Within transition-state theory on r2SCAN+rVV10, HfCl4 adsorbed on a full inhibitor layer of iodoethane (bound by EtI → C2H4* + I* + ½ H2; 2.7 per nm²) on bare W(110) (1.48 nm² cell) (remark: not checked against measurements; with estimated vibrations) is found to have an Arrhenius parameter E_a of molecular desorption at 250 °C of 0.45 eV, a log10(ν_des / s⁻¹) for desorption of the intact molecule at 250 °C of 16.5, a log10 of the rate constant for non-dissociative desorption in s⁻¹ at 150 °C of 11.1, a log10 of the rate constant for non-dissociative desorption in s⁻¹ at 250 °C of 12.1 and a log10 of the rate constant for non-dissociative desorption in s⁻¹ at 350 °C of 12.8.
Within transition-state theory on HSE06-D3(BJ)//r2SCAN+rVV10, tetrakis(tert-butoxo)hafnium adsorbed on a full inhibitor layer of bis(dimethylamino)dimethylsilane (bound by SiMe2(NMe2)2 + H* → SiC4H12N* + C2H7N; 1.7 per nm²), less one molecule per cell, on amorphous HfO2 with 6.7 OH/nm² (1.19 nm² of surface per supercell) (remark: not checked against measurements; crowded by its periodic images; one patch of a glass that a learned potential made; with estimated vibrations) is found to have an Arrhenius parameter E_a of molecular desorption at 250 °C of 1.55 eV, a log10 of the rate constant for non-dissociative desorption in s⁻¹ at 150 °C of 2.4, a log10 of the rate constant for non-dissociative desorption in s⁻¹ at 250 °C of 5.9 and a log10 of the rate constant for non-dissociative desorption in s⁻¹ at 350 °C of 8.3.